At the r²SCAN+rVV10 level, Y4ZnTe3 (Cmcm) (wavelength: 633, thickness: 10) shows a least plasma energy over polarisations of 0.94 eV, a ratio of the second-greatest to the greatest of the three principal plasma energies of 0.98, a reflectance at 633 nm of 38 %, a plasmonic quality −ε1/ε2 at 633 nm of 0.00, a lightness L* of 61 and a redness a* of 7. According to r2SCAN, Hf3C2O (C2/m) (wavelength: 633, thickness: 10) has a least plasma energy over polarisations of 3.88 eV, a ratio of the second-greatest to the greatest of the three principal plasma energies of 0.70, a reflectance at 633 nm of 58 %, a plasmonic quality −ε1/ε2 at 633 nm of 0.61, a lightness L* of 74 and a redness a* of 6. At the r2SCAN level, YCoGa2 (Cmcm) (wavelength: 633, thickness: 10) shows a least plasma energy over polarisations of 1.85 eV, a ratio of the second-greatest to the greatest of the three principal plasma energies of 0.56, a reflectance at 633 nm of 51 %, a plasmonic quality −ε1/ε2 at 633 nm of 0.00, a lightness L* of 78 and a redness a* of -3. According to r²SCAN+rVV10, Li2Sr3Nb4O13 (I4/mmm) has a least plasma energy over polarisations of 0.08 eV, a ratio of the second-greatest to the greatest of the three principal plasma energies of 1, a share of sunlight that a flat surface absorbs of 56 %, a transmittance of daylight through a film 10 nm thick of 99 %, a plasmonic quality −ε1/ε2 at 633 nm of 0.00 and a reflectance at 633 nm of 1 %. At the r²SCAN+rVV10 level, ThGeTe (I4/mmm) shows a least plasma energy over polarisations of 1.68 eV, a ratio of the second-greatest to the greatest of the three principal plasma energies of 1, a share of sunlight that a flat surface absorbs of 55 %, a transmittance of daylight through a film 200 nm thick of 0.00 %, a plasmonic quality −ε1/ε2 at 555 nm of 0.00 and a reflectance at 555 nm of 40 %. At the PBEsol level, KSmB12 (Fm-3m) (wavelength: 633, thickness: 10) shows a least plasma energy over polarisations of 2.22 eV, a ratio of the second-greatest to the greatest of the three principal plasma energies of 1, a width of the clear window above the lowest plasmon of 0.99 eV, a reflectance at 633 nm of 34 %, a plasmonic quality −ε1/ε2 at 633 nm of 0.00 and a lightness L* of 65. At the PBEsol level, ScV2Al4 (I4/mmm) (wavelength: 633, thickness: 10) shows a least plasma energy over polarisations of 3.30 eV, a ratio of the second-greatest to the greatest of the three principal plasma energies of 0.97, a reflectance at 633 nm of 54 %, a plasmonic quality −ε1/ε2 at 633 nm of 0.00, a lightness L* of 77 and a redness a* of -4. According to PBEsol, Hf3GaO (Cmcm) (wavelength: 555, thickness: 200) has a least plasma energy over polarisations of 2.16 eV, a ratio of the second-greatest to the greatest of the three principal plasma energies of 0.59, a reflectance at 555 nm of 49 %, a plasmonic quality −ε1/ε2 at 555 nm of 0.00, a lightness L* of 75.5 and a redness a* of -3. At the PBEsol level, Zr5Ga4 (P6_3/mcm) (wavelength: 1550, thickness: 10) shows a least plasma energy over polarisations of 1.85 eV, a ratio of the second-greatest to the greatest of the three principal plasma energies of 0.47, a reflectance at 1550 nm of 65 %, a plasmonic quality −ε1/ε2 at 1550 nm of 0.21, a lightness L* of 76 and a redness a* of 3. At the r2SCAN level, PrThPd6 (P4/mmm) shows a least plasma energy over polarisations of 3.47 eV, a ratio of the second-greatest to the greatest of the three principal plasma energies of 1, a share of sunlight that a flat surface absorbs of 52 %, a transmittance of daylight through a film 10 nm thick of 17 %, a plasmonic quality −ε1/ε2 at 633 nm of 0.00 and a reflectance at 633 nm of 51 %. According to r2SCAN, Ca3Ru2O7 (Cmc2_1) has a least plasma energy over polarisations of 0.29 eV, a ratio of the second-greatest to the greatest of the three principal plasma energies of 0.73, a share of sunlight that a flat surface absorbs of 71 %, a transmittance of daylight through a film 10 nm thick of 79 %, a plasmonic quality −ε1/ε2 at 633 nm of 0.00 and a reflectance at 633 nm of 15 %. At the PBEsol level, SrZr4Te8 (C2/m) (wavelength: 555, thickness: 200) shows a least plasma energy over polarisations of 0.51 eV, a ratio of the second-greatest to the greatest of the three principal plasma energies of 0.97, a reflectance at 555 nm of 23 %, a plasmonic quality −ε1/ε2 at 555 nm of 0.00, a lightness L* of 55.2 and a redness a* of -2. At the PBEsol level, LaB2C2 (P4/mbm) (wavelength: 633, thickness: 10) shows a least plasma energy over polarisations of 3.74 eV, a ratio of the second-greatest to the greatest of the three principal plasma energies of 1, a width of the clear window above the lowest plasmon of 0.01 eV, a reflectance at 633 nm of 29 %, a plasmonic quality −ε1/ε2 at 633 nm of 0.00 and a lightness L* of 58. According to r²SCAN+rVV10, BaCu (P6_3/mmc) (wavelength: 633, thickness: 10) has a least plasma energy over polarisations of 2.70 eV, a ratio of the second-greatest to the greatest of the three principal plasma energies of 1, a reflectance at 633 nm of 68 %, a plasmonic quality −ε1/ε2 at 633 nm of 1.07, a lightness L* of 80 and a redness a* of 4. According to r2SCAN, Sc7Al3 (Cmmm) (wavelength: 800, thickness: 10) has a least plasma energy over polarisations of 1.00 eV, a ratio of the second-greatest to the greatest of the three principal plasma energies of 0.98, a reflectance at 800 nm of 64 %, a plasmonic quality −ε1/ε2 at 800 nm of 0.271, a lightness L* of 79 and a redness a* of 3. According to PBEsol, La4GeTe3 (Cmmm) (wavelength: 633, thickness: 10) has a least plasma energy over polarisations of 3.24 eV, a ratio of the second-greatest to the greatest of the three principal plasma energies of 0.98, a reflectance at 633 nm of 31 %, a plasmonic quality −ε1/ε2 at 633 nm of 0.00, a lightness L* of 62 and a redness a* of -1. According to r²SCAN+rVV10, Pr4AsSe3 (I4/mmm) has a least plasma energy over polarisations of 3.91 eV, a ratio of the second-greatest to the greatest of the three principal plasma energies of 1, a share of sunlight that a flat surface absorbs of 42 %, a transmittance of daylight through a film 10 nm thick of 83 %, a plasmonic quality −ε1/ε2 at 633 nm of 0.53 and a reflectance at 633 nm of 33 %. At the r2SCAN level, Y2ON (R-3m) shows a least plasma energy over polarisations of 5.40 eV, a ratio of the second-greatest to the greatest of the three principal plasma energies of 1, a share of sunlight that a flat surface absorbs of 26 %, a transmittance of daylight through a film 10 nm thick of 87 %, a plasmonic quality −ε1/ε2 at 633 nm of 4.19 and a reflectance at 633 nm of 85 %. According to r2SCAN, Ca3RhC4 (Immm) has a least plasma energy over polarisations of 1.42 eV, a ratio of the second-greatest to the greatest of the three principal plasma energies of 0.68, a share of sunlight that a flat surface absorbs of 58 %, a transmittance of daylight through a film 10 nm thick of 41 %, a plasmonic quality −ε1/ε2 at 633 nm of 0.00 and a reflectance at 633 nm of 32 %. According to r²SCAN+rVV10, Li4F3 (R-3m) has a least plasma energy over polarisations of 0.05 eV, a ratio of the second-greatest to the greatest of the three principal plasma energies of 1, a share of sunlight that a flat surface absorbs of 39 %, a transmittance of daylight through a film 10 nm thick of 98 %, a plasmonic quality −ε1/ε2 at 633 nm of 5.64 and a reflectance at 633 nm of 64 %. According to r2SCAN, ErMn2B6 (Immm) (wavelength: 633, thickness: 10) has a least plasma energy over polarisations of 2.47 eV, a ratio of the second-greatest to the greatest of the three principal plasma energies of 0.98, a reflectance at 633 nm of 52 %, a plasmonic quality −ε1/ε2 at 633 nm of 0.00, a lightness L* of 77 and a redness a* of 1. At the r2SCAN level, Rb3Ga2As2 (Immm) shows a least plasma energy over polarisations of 0.18 eV, a ratio of the second-greatest to the greatest of the three principal plasma energies of 0.67, a share of sunlight that a flat surface absorbs of 74 %, a plasmonic quality −ε1/ε2 at 1550 nm of 0.00, a reflectance at 1550 nm of 13 % and a contrast of the reflectance between polarisations at 1550 nm of 31 points. At the r2SCAN level, Y2Mn5Co12 (R-3m) (wavelength: 633, thickness: 10) shows a least plasma energy over polarisations of 2.82 eV, a ratio of the second-greatest to the greatest of the three principal plasma energies of 0.88, a reflectance at 633 nm of 59 %, a plasmonic quality −ε1/ε2 at 633 nm of 0.09, a lightness L* of 81 and a redness a* of 1. At the PBEsol level, NbVInC (P-3m1) (wavelength: 633, thickness: 10) shows a least plasma energy over polarisations of 2.24 eV, a ratio of the second-greatest to the greatest of the three principal plasma energies of 1, a reflectance at 633 nm of 49 %, a plasmonic quality −ε1/ε2 at 633 nm of 0.00, a lightness L* of 76 and a redness a* of -2.